Crystal & Symmetry & System & Functional & Remark & Result \\
\hline
Zr2RuGe2 & P4/mbm & - & PBEsol & - & density of states within about 0.4 eV of the Fermi energy 0.448 states/eV per atom \\
Fe9Co2Pt & P4/mmm & neutral iron vacancy (next to 4 Co and 10 Fe), supercell size: 24 atoms & HSE06 & - & density of states within about 0.4 eV of the Fermi energy 0.311 states/eV per atom; spin polarization near the Fermi level -34.86 %; net spin magnetic moment per cell 58.52 Bohr magnetons; highest spin moment of any atom 3.291 Bohr magnetons \\
Pd5ZnSe & P4/mmm & substitutional chlorine impurity at the selenium site, site fraction 1/4 & PBEsol & - & density of states within about 0.4 eV of the Fermi energy 0.419 states/eV per atom \\
Zr4N3 & P-1 & Ti substituting for Zr (5-fold site), 1 in 16 & optPBE-vdW & - & density of states within about 0.4 eV of the Fermi energy 0.397 states/eV per atom \\
Ti5C3Si2 MAX phase & - & substitutional tungsten impurity at the titanium site (site 1 of 3), site fraction 1/20 & mBEEF & - & density of states within about 0.4 eV of the Fermi energy 0.349 states/eV per atom \\
dicopper tin trisulfide & Cm & - & OFR2 & - & density of states within about 0.4 eV of the Fermi energy 0.125 states/eV per atom \\
Ta5GaB2 & Fmmm & - & HSE06 & - & density of states within about 0.4 eV of the Fermi energy 0.337 states/eV per atom \\
CuAl2-type AgIn2 & - & substitutional chromium impurity at the indium site, site fraction 1/16 & r2SCAN & - & density of states within about 0.4 eV of the Fermi energy 0.383 states/eV per atom; spin polarization near the Fermi level 1.46 %; net spin magnetic moment per cell 4.372 Bohr magnetons; highest spin moment of any atom 4.247 Bohr magnetons \\
MnPd14Au & P4/mmm & neutral gold on the palladium site (site 3 of 5), supercell size: 32 atoms & HSE06 & - & density of states within about 0.4 eV of the Fermi energy 0.545 states/eV per atom; spin polarization near the Fermi level -58.31 %; net spin magnetic moment per cell 18.34 Bohr magnetons; highest spin moment of any atom 4.470 Bohr magnetons \\
TaFe4Zn & F-43m & - & LDA & - & density of states within about 0.4 eV of the Fermi energy 0.937 states/eV per atom; spin polarization near the Fermi level -14.93 %; highest spin moment of any atom 1.334 Bohr magnetons \\
ZrTa4C3 & P63/mmc & substitutional hafnium impurity at the zirconium site, doped with 25% hafnium & PBEsol & - & density of states within about 0.4 eV of the Fermi energy 0.506 states/eV per atom \\
TaRu5Al4 & P4/mmm & substitutional manganese impurity at the ruthenium site (next to 4 Al, 6 Ru and 4 Ta), site fraction 1/20 & r2SCAN+rVV10 & - & density of states within about 0.4 eV of the Fermi energy 0.549 states/eV per atom \\
PdAl6Ge2 & P31m & - & rVV10 & - & density of states within about 0.4 eV of the Fermi energy 0.330 states/eV per atom \\
Sc2NbPt9 & P4/mmm & substitutional lutetium impurity at the scandium site, site fraction 1/4 & LDA+U & - & density of states within about 0.4 eV of the Fermi energy 0.402 states/eV per atom \\
Zr2PdSb3 & P-4m2 & substitutional titanium impurity at the zirconium site, doped with 12.5% titanium & TM & - & density of states within about 0.4 eV of the Fermi energy 0.558 states/eV per atom \\
Ba4Ag2Ga & R-3m & substitutional lead impurity at the silver site, site fraction 1/8 & HISS & - & density of states within about 0.4 eV of the Fermi energy 0.668 states/eV per atom \\
Y6In2CO & Fm-3m & - & AM05 & - & density of states within about 0.4 eV of the Fermi energy 0.409 states/eV per atom \\
GeSb2Te4 & R-3m & under +1.5% of biaxial strain in the (0001) plane (on the ordered crystal's own axes) & LDA & - & density of states within about 0.4 eV of the Fermi energy 0.447 states/eV per atom \\
Ba2Bi5As & Cm & - & PBEsol & - & density of states within about 0.4 eV of the Fermi energy 0.328 states/eV per atom; enthalpy of mixing ΔH_mix from the C2/m end members BaAs3 and BaBi3 35.33 meV/atom \\
filled skutterudite LaRu4As12 & - & - & MS-PBEl & - & density of states within about 0.4 eV of the Fermi energy 0.388 states/eV per atom \\
ordered ZrCuSiAs0.5P0.5 & P4mm & neutral copper interstitial, supercell size: 32 atoms & HSE06 & - & density of states within about 0.4 eV of the Fermi energy 0.178 states/eV per atom \\
ZrTi5N6 & P4/mmm & neutral nitrogen vacancy (site 2 of 4), supercell size: 48 atoms & PBEsol & - & density of states within about 0.4 eV of the Fermi energy 0.417 states/eV per atom \\
La6PtSe5 & C2/m & - & r2SCAN+SOC & - & density of states within about 0.4 eV of the Fermi energy 0.583 states/eV per atom \\
In5Sn3 & P4/mmm & neutral indium vacancy (site 3 of 3), supercell size: 32 atoms & r2SCAN+D3(BJ) & doubtful & density of states within about 0.4 eV of the Fermi energy 0.453 states/eV per atom \\
YScAl4 & F-43m & - & vdW-DF3-opt1 & - & density of states within about 0.4 eV of the Fermi energy 0.566 states/eV per atom \\
Ni3In2Se2 & R-3m & substitutional nitrogen impurity at the selenium site, site fraction 1/8 & r2SCAN+SOC & - & density of states within about 0.4 eV of the Fermi energy 0.447 states/eV per atom \\
TaW2Mo3C3 & Cm & neutral carbon vacancy (next to 4 Mo, 1 Ta and 1 W), supercell size: 27 atoms & WC & - & density of states within about 0.4 eV of the Fermi energy 0.465 states/eV per atom \\
orthorhombic SrCuO2 & - & substitutional indium impurity at the copper site, site fraction 1/8 & r2SCAN+rVV10 & doubtful: this method may have relaxed the cell to another structure than the given one & density of states within about 0.4 eV of the Fermi energy 0.243 states/eV per atom \\
HfZn3Ga3 & R-3m & Ni substituting for Zn, 16.7% Ni & HSE06 & - & density of states within about 0.4 eV of the Fermi energy 0.362 states/eV per atom \\
In4GaAlN3As3 & Cm & - & HSE06 & - & density of states within about 0.4 eV of the Fermi energy 0.104 states/eV per atom \\
CaCu12 & C2/m & neutral Cu vacancy (site 2 of 3), 26-atom cell & PBEsol & - & density of states within about 0.4 eV of the Fermi energy 0.312 states/eV per atom \\
CaZn & Cmcm & neutral interstitial carbon atom, supercell size: 24 atoms & WC & - & density of states within about 0.4 eV of the Fermi energy 0.693 states/eV per atom \\